Simulation summary

Si(111), with one H on each top Si atom, after adsorbing 1.7 H per nm², removal of one surface atom as SiH2(g), 1.15 nm² cell by r2SCAN+rVV10 (remark: not checked against measurements; a rebuilt layer, which a real surface needn't reach; an upper bound) -> removal energy at the easiest site found, with any ligands taken from the surface 4.69 eV
bare Mo(110), full inhibitor layer of phenylphosphonic acid (bound by PhPO3H2 → PC6H6O3* + ½ H2), 1.54 nm² cell, 2.0 molecules per nm² by r2SCAN+rVV10 -> electron work function 3.42 eV
interstitial H near the SiO2/Si0.5Ge0.5(001) interface, with the Si0.5Ge0.5 strained to Si, depth of 1.8 Å in amorphous SiO2 from interface 1, 1 Si neighbor(s) in charge state +1, 1 Si neighbor(s) in charge state -1 by HSE06 hybrid DFT (remark: one site in one model; shallow levels aren't counted) -> stable charge state q at EF = EV (Si0.5Ge0.5) 0.00 e, q (EF at Si0.5Ge0.5 CBM) -1 e
InF3(01-12), reaction InH2* + F* → In vacancy + InH2F(g) at a top In atom (originally bonded to 6 F), A = 1.17 nm² per surface cell by RPBE//r2SCAN+rVV10 (remark: not checked against measurements; a state may be metastable) -> energy cost of releasing the etch product from the surface into the gas phase 2.30 eV
C–Sr pair (neutral atoms, isolated), energetically lowest electronic state obtained by scalar-relativistic r2SCAN -> highest occupied molecular orbital energy at a separation of 0.125 Å -4.11 eV, highest occupied molecular orbital energy at a separation of 0.15 Å -4.09 eV, highest occupied molecular orbital energy at a separation of 0.2 Å -4.07 eV, highest occupied molecular orbital energy at a separation of 0.25 Å -4.00 eV, highest occupied molecular orbital energy at a separation of 0.3 Å -3.79 eV, highest occupied molecular orbital energy at a separation of 0.35 Å -3.84 eV
RhAl (rhodium aluminide) (Pm-3m), free-standing [110] nanowire (d = 1.52 nm), Al29Rh29 per period, 58 atoms in total by r2SCAN meta-GGA (remark: magnetic here, unlike the bulk, perhaps spuriously; its moments gain little, and may vanish with more k-points) -> maximum atomic magnetic moment 0.13 μB, lowest site magnetic moment (largest moment taken as positive) -0.01 μB, Σμ_i over all atoms in the 58-atom cell 0.96 μB
Mg,Nb-codoped polar orthorhombic ZrO2 (Pca2₁) with 3.12% Mg and 6.25% Nb on the cation sites, zero external stress, random alloy modelled by one Zr29Nb2MgO64 SQS by r2SCAN meta-GGA (remark: not checked against measurements) -> a-axis length 5.279 angstrom, b 5.055 angstrom, unit-cell edge c 5.087 angstrom
interstitial O atom in a TiN(001)/amorphous HfO2/TiN(001) structure with 5.2 O/nm² added, within the electrode, d = 2.3 Å from interface 1, 8.6×10¹³ cm^-2 by HSE06 hybrid DFT (remark: one site in one model; the defect moves or rebonds away from this site; not checked against measurements) -> E_f at the electrode's EF (O2 molecule reference) 0.67 eV
amorphous InGaZnO4 of low density (5.53 g/cm³), O atom (bonded to 1 Ga and 2 Zn; 3.51 Å from the defect) at an O vacancy (charge +2; the missing O was bonded to 2 In and 1 Zn; nearest metals Zn at 2.8 Å, In at 2.9 Å, Zn at 3.2 Å, In at 3.3 Å and Ga at 3.6 Å) by r2SCAN meta-GGA (remark: such values missed their lab check; a learned potential made the glass) -> ¹⁷O quadrupolar coupling constant C_Q 5.41 MHz, η (EFG) 0.28
InAl7N8 (Cm), B atom occupying an Al lattice site, chemically ordered alloy, 4b site, 4 N neighbors, mean bond length 1.89 Å by DD-RSH-CAM (remark: a charge may not be stable) -> most positive stable charge state 4 e
180° wall between polar domains on the (21-30) plane of wurtzite MgSe, kinked IDB*, kink spacing 2½ cells, migrating by kink motion, +3% biaxial strain perpendicular to the polar axis by LDA on r2SCAN+rVV10 geometries (remark: not checked against measurements) -> domain wall formation energy (DWE) 67.2 mJ/m², areal energy barrier for rigid domain-wall motion by one step 39.2 mJ/m²
gas-phase ion-pair formation e⁻ + MoPhF5 → MoF5⁻ + Ph⁺ + e⁻ by B2GP-PLYP-D3(BJ)//ωB97X-D3(BJ) (remark: not checked against measurements) -> thermodynamic energy threshold E_thr at 0 K 6.57 eV
gas-phase ion-pair formation e⁻ + AlCl3(PMe3) → AlCl2(PMe3)⁺ + Cl⁻ + e⁻ by ωB97M-V//ωB97X-D3(BJ) (remark: not checked against measurements) -> thermodynamic energy threshold E_thr at 0 K 7.33 eV
gaseous PbBr2 by ωB97M-V//PBE0-D3(BJ) -> ground-spin-state multiplicity 1
the reaction Ir(acac)(CO)2(g) + 3 (CH3)2NNH2(g) → Ir(s) + 3 CH3NCH2(g) + 3 HCN(g) + 4 CO(g) + 13/2 H2(g), acac: acetylacetonate by optB88-vdW//rev-vdW-DF2 (remark: this method missed its lab check, putting depositions too far uphill) -> reaction energy without zero-point or thermal corrections 9.52 eV, ΔG_rxn (200 °C, each gas at 1 bar) -1.11 eV, ΔG_rxn (300 °C, each gas at 1 bar) -2.90 eV, ΔG_rxn (400 °C, each gas at 1 bar) -4.70 eV
C vacancy near the SiO2/4H-SiC interface, with SiO2 on both polar faces, depth 3.1 Å in 4H-SiC from interface 2, C-face (000-1) 4H-SiC/SiO2, 4-fold Si-coordinated site by HSE06 hybrid DFT (remark: one site in one model; the carrier is trapped on other atoms nearby; this method missed its lab check) -> vertical charge transition level (charge 0 to -1) above the valence-band maximum of 4H-SiC 3.09 eV, reorganization energy in the final charge state, q = 0 → -1 0.54 eV, vertical charge transition level (charge -1 to 0) above the valence-band maximum of 4H-SiC 1.94 eV, reorganization energy in the final charge state, q = -1 → 0 0.62 eV, offset ΔQ of the potential energy minima in the configuration coordinate diagram, 0/-1 2.0 amu^½ Å